Simulation summary

Crystal & Space group & System & Method & Crystallographic density Dx [g/cm³] & Mean distance to the closest neighbouring atom [Å] & Unit cell dimension a [Å] & Unit-cell parameter c [Å] \\
\hline
trigonal Ta₃MoN₂ & P3̄m1 & P-3m1 order with 25% unlike pairs & r²SCAN & 14.10 & 2.155 & 3.070 & 19.25 \\